Simulation summary

GeVTe3 in R-3, on the lattice of GeCrTe3 | rVV10 (remark: without LO-TO splitting) | highest Γ-point phonon frequency 265 cm⁻¹
trigonal Cs2PdF6 in P-3m1, no. 164, at 20 GPa | PBEsol (remark: without LO-TO splitting) | highest Γ-point phonon frequency 641 cm⁻¹